Calculated properties

When Mg2WFe [P4/nmm] is calculated with r²SCAN, the formation enthalpy is 0.1 eV/atom.